DFT-HSE06 gives Rb2Al2O(OH)6 [Aea2] a theoretical minimum direct energy gap of 6.30 eV.